crystal & symmetry & system & method & remark & result \\
\hline
Ba2AgSi (barium silver silicide) & R3m, #160 & (11-20) facet, 6.8 Å film & HSEsol & - & work function 2.61 eV \\
Sc4Ru2GaSn intermetallic & R-3m, #166 & Pb at the Sn position, 1 in 4 & r2SCAN+SOC & - & mean density of states in a window of roughly ±0.4 eV centred on EF 0.486 states/eV per atom \\
BaRu2O6 & Pbam & - & DFT (r2SCAN) & - & mean density of states in a window of roughly ±0.4 eV centred on EF 0.645 states/eV per atom \\
MgSc2Au4Al intermetallic & R-3m, #166 & Sn at the Mg position, 1 in 4 & r2SCAN+D3(BJ)-ATM & - & mean density of states in a window of roughly ±0.4 eV centred on EF 0.414 states/eV per atom \\
WPt3 intermetallic & P6_3/mmc, #194 & (10-10) facet, 9.5 Å film & hybrid DFT (HSE06) & - & calculated electronic band gap 0.00 eV \\
Nb3B2 (niobium boride) & P4/mbm, #127 & Pb at the Nb position (12-fold site), 4.17% Pb & AM05 & - & mean density of states in a window of roughly ±0.4 eV centred on EF 0.317 states/eV per atom \\
L12 VRh3 & - & - & MS-PBEl & - & mean density of states in a window of roughly ±0.4 eV centred on EF 0.614 states/eV per atom \\
BaCa4Zn intermetallic & P4/mmm, #123 & (1 1 0) facet, 10.8 Å film & r2SCAN+SOC & doubtful: it includes the strain energy of another functional's geometry & specific surface energy 0.44 J/m2 \\
KLiCd3O4 (potassium lithium cadmium oxide) & Cm, #8 & - & hybrid DFT (HSE06) & - & calculated largest eigenvalue gap in the neighborhood of the Fermi level 2.049 eV; calculated energy gap between occupied and unoccupied states 2.049 eV \\
ordered Ga0.875Al0.125As0.125Sb0.875 & R3m, #160 & neutral Al-on-Ga antisite defect (site 2 of 7), 48-atom cell & hybrid DFT (HSE06) & - & calculated energy gap between occupied and unoccupied states 0.068 eV \\
MnCo2Ge (manganese cobalt germanide) & P4/mmm, #123 & Si at the Ge position, 12.5% Si & DFT (PBEsol) & - & lattice parameter a 3.895 Å; lattice parameter c 2.982 Å; average bond length at the dopant site (14 nearest neighbors) 2.592 Å; per-atom volume change ΔV/V0 -0.625 % \\
Cs2RbScF6 (cesium rubidium scandium fluoride) & Fm-3m, #225 & (1 1 0) facet, 13.2 Å film & DFT-LDA & - & ionization energy 7.07 eV \\
Na2SrCoO4 (sodium strontium cobalt oxide) & I-4, #82 & - & DFT (r2SCAN) & - & conduction-band effective mass 1.96 mₑ \\
Ba3FeRuZnO9 & P3m1, #156 & - & DFT (r2SCAN) & not the ground state & mean density of states in a window of roughly ±0.4 eV centred on EF 0.276 states/eV per atom; spin polarisation in the vicinity of the Fermi level 91.98 %; maximum site-projected spin moment 2.824 Bohr magnetons; mixing energy relative to Ba3Ru2ZnO9 and Ba3Fe2ZnO9 in the P-3m1 structure -32.98 meV/atom \\
ordered Mg2.5Zn6.5Pt10Sn & I4, #79 & close pair & hybrid DFT (HSE06) & doubtful: it includes the strain energy of another functional's geometry & E_int of the pair (< 0 for attraction) 0.223 eV \\
TiSe2 (titanium(IV) selenide) & Fd-3m, #227 & (0 0 1) facet, 12.6 Å film & DFT (r2SCAN) & - & work function 5.60 eV \\